Crystal & Method & Remark & Result \\
\hline
the gas-phase dissociative electron attachment e⁻ + V(SH) → V + SH⁻ & r2SCAN-D4//ωB97X-D3(BJ) & not checked against measurements; a ground state's spin is unsure & thermochemical threshold energy at 0 K 1.61 eV \\
reaction CoCp(CO)* → Co(CO)* + (Cp)* on Co/Si-terminated CoSi(100) & rev-vdW-DF2 & this method puts whole depositions too far uphill & reaction energy (each species adsorbed separately) 0.90 eV \\